crystal & symmetry & case & method & remark & change in the relaxed work of separation per Se atom (its segregation energy from the crystal to the new surface, negative if it embrittles) [eV] & relative change in the relaxed work of separation (from the pure crystal's) [%] & relaxed work of separation (both faces together) [J/m²] \\
\hline
aluminium nitride (AlN) & P6$_{3}$mc & (10$\bar{1}$0) cleavage with Se replacing N atoms at the fracture plane, wurtzite phase, Se areal density 1.62 nm⁻², i.e. 1 per 4 in-plane primitive cells, no net charge, cleavage between atomic layers separated by 1.79 Å, mixed Al/N termination on each side & DFT (r2SCAN) & not checked against measurements; may depend on the slab's thickness & -5.38 & -28.8 & 3.45 \\